PBEsol gives WMoCr [P4/nmm] (remark: without LO-TO splitting) a highest Γ-point phonon frequency of 308 cm^-1.
PBEsol gives Se replacing P (Se_P) in Sc6P2S3O [#2] (1-in-6 replacement) a density of states N(E) averaged over approximately EF ± 0.4 eV of 0.410 states/eV per atom.
N12 gives a (11-20) slab of ordered Ta1.5Nb0.5CN [#187] (4.5-Å-thick slab) an E_vac − EF of 3.77 eV.
r2SCAN gives Cu replacing Rh (Cu_Rh) (site 2 of 5) in CrFeRh14 [#123] (1-in-28 replacement) a density of states N(E) averaged over approximately EF ± 0.4 eV of 1.116 states/eV per atom, a DOS spin polarization near EF of 12.30 %, a net spin magnetization integrated over the cell of 7.88 μB and a maximum local spin moment of 3.390 μB.
TM predicts that Nb5Si3 [#69] has a density of states N(E) averaged over approximately EF ± 0.4 eV of 0.424 states/eV per atom.
PBEsol predicts that Sc3Cu2 [P4/mmm] has an atomic volume of 18.0 Å3/atom.
mBEEF gives Fr4IrO4 [#12] (remark: not the ground state) a maximum local spin moment of 1.622 μB.
DD-RSH-CAM+SOC gives a neutral O vacancy defect (Vac_O) (2-fold site) in La2Zr2O5Te2 [#139] (33 atoms/cell) a theoretical max. energy gap near EF of 2.010 eV and a theoretical energy of the lowest unoccupied state relative to the highest occupied state of 2.010 eV.
PBEsol predicts that Cd replacing In (Cd_In) (site 1 of 2) in ordered In0.25Ga0.375Al0.375P [#6] (1-in-4 replacement) has a substitution energy E_sub of 0.95 eV.
HSE06 predicts that the (100) surface of Ruddlesden-Popper Ba2ZrO4 [I4/mmm] (8.3 Å film) has a theoretical Eg (direct) of 3.857 eV.
DD-r²SCANH gives LaBi2Sc3O9 [#8] a theoretical Eg of 3.69 eV.
PBEsol gives B substituting for Ge (next to 4 Sn) in Sn5Ge7 [P3] (1 in 21) a substitution energy E_sub of 0.79 eV.